DD-PBE0 on HSE06 geometries predicts that the Hf-vacancy pair (Hf(In)–Va(In)) in bixbyite In₂O₃ (charge -1, spin 1/2, on the In site with 6 O at a mean 2.18 Å and the In site with 6 O at a mean 2.19 Å, about C1 symmetry, nucleus: In with 6 O at 2.10 to 2.27 Å, 2.22 Å from the atom with the most spin) (remark: this charge is never the stable one; the sign means little, as η is near 1) has a ¹¹⁵In nuclear quadrupole coupling constant of 192 MHz.